Simulation summary

| compound | case | theory | remark | apparent reaction barrier measured from the isolated neutral dangling bond and gaseous HF [eV] | reaction energy ΔE$_r$ with non-interacting reactants and non-interacting products [eV] |
|---|---|---|---|---|---|
| a Si dangling bond (backed by three O) near the interface of SiO2 on Si(110) | 4.3 Å into the amorphous SiO2 from interface 2, total charge 0, reaction: Si• + HF → Si-F + H | r2SCAN+rVV10 | one path at one site in one model; the released atom ends up bonded, not free; may include a change elsewhere in the stack; not checked against measurements | 0.16 | -1.10 |